Compound	Symmetry	Case	Functional	Remark	Result
tetragonal germanium dioxide	-	Pt-for-Ge substitution, charge +1, spin 1/2, about D2h symmetry, nucleus: Ge with 6 O at 1.85 to 1.92 Å, 2.94 Å from the atom with the most spin, mean of 2 alike	r²SCAN on HSE06 geometries	the sign means little, as η is near 1	quadrupole coupling eQVzz/h of ⁷³Ge 19.4 MHz
lone Rh ad-atom on Pt(111)	-	-	RPBE	the same calculation in r2SCAN+rVV10 missed its lab check on metal adatoms	adsorption energy from the free atom (negative if bound) -3.600 eV
interstitial H in amorphous In-Si-Zn-O with an In:Si:Zn atomic ratio of 3:1:2	-	simulation cell of 145 atoms, sample ID 5, Fermi level at the conduction band bottom, energies vs. ½H2	HISS	a learned potential made the glass; not checked against measurements; includes a lasting rearrangement of the glass	formation energy at the most stable site (charge -1, as a hydroxyl beside two trapped electrons) -0.77 eV
Si vacancy near the interface of nitrided SiO2 on Si(110)	-	2.7 Å into the Si from interface 1, at a site bonded to 4 Si	HSE06	one site in one model; shallow levels aren't counted; a nearby site is lower; a lower state of another sort isn't counted; the defect moves or rebonds away from this site; includes a wider rearrangement of the stack; its rebonding leaves an atom further out short of a bond	stable charge with the Fermi level at the VBM of Si 1 e; stable charge with the Fermi level at the CBM of Si 0.00 e
non-crystalline Al3O3N	-	reaction Al-O + HBr → Al-Br + H-O of one molecule with one Al-O bond, one typical 1.76 Å Al–O bond, bonded neighbours: 2 O and 2 N for the target Al, 3 Al for the outgoing O, whose back-bonds lie at 93° and 137° to the bond	r²SCAN+rVV10	a learned potential made the glass; other bonds change too	zero-point correction to the energy of the molecule beside the bond before it reacts (relative to the free gas and the empty glass) 0.11 eV
monoclinic ZrO2	P21/c	La on Zr's site next to Nb on Zr's site, charge -1, spin 1/2, about C1 symmetry, nucleus: O with 1 Nb at 1.98 Å, 1 Zr at 2.01 Å and 1 La at 2.27 Å, 1.98 Å from the atom with the most spin	DD-PBE0 on HSE06 geometries	-	isotropic ¹⁷O hyperfine coupling a 2.05 MHz; axial ¹⁷O hyperfine coupling b (A∥ = a + 2b) -1.80 MHz; quadrupole coupling eQVzz/h of ¹⁷O 2.15 MHz; net spin on the atom (in its Voronoi cell) 0.011 electrons
isolated Ag adatom on strained Ta(110) (in-plane εxx = εyy = −1.5%)	-	-	r²SCAN+rVV10	-	distance to the nearest Ta atom (at its lowest site) 2.75 Å; height above the clean surface's outermost atom (at its lowest site) 2.16 Å; Bader charge (at its lowest site) -0.40 e; magnitude of its Hirshfeld spin moment (at its lowest site) 0.00 μB
amorphous oxide of Ga and Zn in the atomic ratio 1:5	-	O atom (bonded to 1 Ga and 3 Zn; 3.68 Å from the defect) at an O vacancy holding one H (charge +1; as H on metal; the missing O was bonded to 1 Ga and 3 Zn; nearest metals Ga at 1.7 Å, Zn at 2.0 Å, Zn at 2.3 Å, Zn at 2.4 Å and Zn at 3.4 Å)	LAK on r²SCAN geometries	such values missed their lab check; a learned potential made the glass	quadrupole coupling C_Q of ¹⁷O 1.81 MHz